Simulation summary

According to PBE, the chromium tungsten nitride CrWN2 (#44) has a ΔH_f of -0.37 eV/atom. At the revPBE+U+D4 level, ordered Mg0.75Zn0.25O (#221) shows a computed energy band gap of 2.77 eV.